{"compound": "clean GaAs (111)B substrate with the (2×2) surface structure", "system": "neutral Si atom on Ga's site, cell cross-section 1.66 nm² parallel to the surface", "method": "RPBE//r2SCAN+rVV10", "remark": "r2SCAN+rVV10 missed its lab check", "E_seg(6→4), negative = favourable [eV]": 0.01}
{"compound": "clean Ga-adatom GaN(0001)-(2×2) surface", "system": "neutral P atom on N's site, cell cross-section 1.05 nm² parallel to the surface", "method": "HSE06-D3(BJ)//r2SCAN+rVV10", "remark": "r2SCAN+rVV10 missed its lab check; includes a rearrangement of the surface", "E_seg(6→4), negative = favourable [eV]": -0.45}
{"compound": "H-covered GaN(0001)-(2×2) surface with N adatoms", "system": "neutral S atom on N's site, cell cross-section 1.05 nm² parallel to the surface", "method": "rev-vdW-DF2//r2SCAN+rVV10", "remark": "r2SCAN+rVV10 missed its lab check; may include the trapping of the dopant's carrier; the polar slab has an unscreened field", "E_seg(6→4), negative = favourable [eV]": -0.34}